Calculated properties

Within r²SCAN+rVV10, Y substituting for Hf paired with an O vacancy at the 180° domain wall on (010) in polar orthorhombic (Pca2₁) HfO₂ (with the tetragonal pattern reversed and the polar layers in register, which is locally Pbca, charge +1, defect at (0, 0, 0) and (0.25, -0.25, -0.25) of the non-polar parent's cell, 3-fold O site, one defect per 53 Å² of wall) (remark: not checked against measurements; the defect partly reverses its neighbours; the defect changes its form as the wall passes; a layer can be half reversed, so the wall's places are only nominal; uncorrected for its images' field, which can attract the wall) is found to have a domain-wall binding energy of the defect (positive = bound) of -0.056 eV.

N in place of O at the head-to-tail 90° domain wall on (011) in polar orthorhombic (Pca21) Hf0.5Zr0.5O2 (a twin that exchanges b and c, by the operation (a,c,b), cations ordered in planes that alternate along a, charge -1, defect at (0.25, 0.75, 0.75) of the non-polar parent's cell, 3-fold O site, one defect per 75 Å² of wall) was studied in r²SCAN on r²SCAN+rVV10 geometries (remark: not checked against measurements; the periodic cell distorts the wall's potential step; the wall slides freely from some places; uncorrected for its images' field, which can attract the wall), where its domain-wall binding energy of the defect (positive = bound) equals 0.103 eV.

Ti in place of Hf at the 180° domain wall on (100) in polar orthorhombic (Pca21) Hf0.5Zr0.5O2 (with the tetragonal pattern reversed and the polar layers in register, cations ordered in planes that alternate along c, charge 0, defect at (0, 0, 0) of the non-polar parent's cell, one defect per 51 Å² of wall) was studied in LDA on r²SCAN+rVV10 geometries (remark: not checked against measurements; the wall slides freely from some places; the wall is held partway through a step, so it depends on the defects' spacing), where its domain-wall binding energy of the defect (positive = bound) equals 0.114 eV.

N in place of O at the 180° domain wall on (010) in polar orthorhombic (Pca21) HfO2 (with the tetragonal pattern kept and the polar layers in register, at -1% biaxial strain across the polar axis, charge -1, defect at (0.25, 0.25, 0.25) of the non-polar parent's cell, 4-fold O site, one defect per 53 Å² of wall) was studied in HSE06 on r²SCAN+rVV10 geometries (remark: not checked against measurements; uncorrected for its images' field, which can attract the wall), where its domain-wall binding energy of the defect (positive = bound) equals 0.005 eV and its magnitude of the energy change of the defect from one domain to the other equals 0.002 eV.

Within r²SCAN+rVV10, La in place of Zr at the 180° domain wall on (010) in polar orthorhombic (Pca21) ZrO2 (with the tetragonal pattern kept and the polar layers in register, charge -1, defect at (0, 0, 0) of the non-polar parent's cell, one defect per 54 Å² of wall) (remark: not checked against measurements; the wall slides freely from some places; uncorrected for its images' field, which can attract the wall) is found to have a domain-wall binding energy of the defect (positive = bound) of 0.210 eV.

Within r²SCAN+rVV10, nitrogen substituted on the oxygen site at the 180° domain wall on (100) in ferroelectric Pca2_1 ZrO₂ (with the tetragonal pattern reversed and the polar layers in register, charge -1, defect at (0.25, 0.75, 0.25) of the non-polar parent's cell, 3-fold O site, one defect per 51 Å² of wall) (remark: not checked against measurements; the wall slides freely from some places; uncorrected for its images' field, which can attract the wall) is found to have a domain-wall binding energy of the defect (positive = bound) of 0.042 eV.

Within r²SCAN+rVV10, an interstitial O at the 180° domain wall on (010) in polar orthorhombic (Pca21) Hf0.5Zr0.5O2 (with the tetragonal pattern kept and the polar layers in register, cations ordered in planes that alternate along c, charge -2, defect at (0, 0, 0.5) of the non-polar parent's cell, one defect per 53 Å² of wall) (remark: not checked against measurements; the defect partly reverses its neighbours; the defect changes its form as the wall passes; a layer can be half reversed, so the wall's places are only nominal; the extra O can hold its layer partly reversed; the wall slides freely from some places; the wall is held partway through a step, so it depends on the defects' spacing; uncorrected for its images' field, which can attract the wall) is found to have a domain-wall binding energy of the defect (positive = bound) of 0.088 eV.

Si substituting for Al at the 180° domain wall on (101̄0) in wurtzite AlN (the zigzag inversion boundary IDB*, charge +1, one defect per 93 Å² of wall) was studied in r²SCAN+rVV10 (remark: not checked against measurements; uncorrected for its images' field, which can attract the wall), where its domain-wall binding energy of the defect (positive = bound) equals 0.094 eV and its magnitude of the energy change of the defect from one domain to the other equals 0.000 eV.